Computed values

Within MACE-MPA-0 (machine-learned potential), rhombohedral GaCr<sub>3</sub>Mn<sub>2</sub>S<sub>8</sub> (space group No. 166) (remark: not the ground state) is found to have a formation energy of -0.7 eV per atom.
Within MACE-MPA-0 (machine-learned potential), tetragonal CoCuRbTe<sub>2</sub> (space group No. 119) (remark: without LO-TO splitting) is found to have a highest zone-center phonon of 156 cm⁻¹.